compound; symmetry; system; theory; result
VNi₈; I4/mmm, tetragonal; -; DFT (LDA); total magnetic moment per atom 0.11 Bohr magnetons per atom
Ag2ZnSnS4; P-42m; P-42m order with 33% unlike pairs; DFT-r2SCAN; "density of electronic states g(E) within roughly 0.4 eV on either side of the Fermi level 0.476 states/eV per atom; energy difference ΔE with respect to the P4̄2c ordered configuration 204.9 meV per atom"